DFT results

crystal; system; theory; remark; energy relative to 3 perovskite CaSnO3 + 1 rock-salt CaO [meV per formula unit]
Ruddlesden-Popper Ca4Sn3O10; stress-free; PBEsol; "not checked against measurements; the Ruddlesden-Popper cell can't hold tilts that may lower it"; 120.1